DFT results

With DFT (PBE), we obtain for NiCoTi₂Ge₂ (Pmn2₁) (biaxial ε_∥ = +1.2%, (001) plane) a volume of 14.1 Å3/atom.
With PET-OMAD-S (machine-learned potential), we obtain for GeSiO₄ (C2) (12 GPa) a volume of 11.8 Å3/atom.